Simulation summary

r2SCAN+U gives monoclinic KMoF₄ in P2₁/c (remark: the magnetic order is undecided) a max. atomic moment of 1.70 μB, a spontaneous magnetization of 0.00 T and an energy gain of the FM state over the most stable alternative spin configuration of -0.2 meV per magnetic atom.

PBE0 gives cubic CsSrCl₃ a calculated band-gap energy of 7.04 eV.

a test of r2SCAN's magnetic order (no splitting calculated) gives tetragonal NaMn₂PO in P4mm an average altermagnetic spin splitting (HSE06) of 0.000 eV.

r2SCAN predicts that La2RuSn2 in C2/m has a max. atomic moment of 0.14 μB, a spontaneous magnetization of 0.04 T, an absolute value of the spin polarization at E_F of 19 % and an energy gain of the FM state over the most stable alternative spin configuration of 1 meV per magnetic atom.

r2SCAN+D4 predicts that triclinic (S₂F₃)(As₂F₁₁) in P1 has a heat of formation of -1.96 eV atom⁻¹.

vdW-DF-cx gives monoclinic As₂Se₂S in Cm a mass per unit volume of 4.84 g/cm3 and an energy relative to competing phases of 52 meV per atom.

PBE gives orthorhombic CuCrSnS₄ in Imma a magnetization M of 0.00 μ_B/atom.

r2SCAN gives orthorhombic CrNiSi in Imma a mass per unit volume of 6.43 g/cm3, a cohesive energy of 4.68 eV atom⁻¹ and a total DOS at the Fermi energy of 0.092 per eV per atom.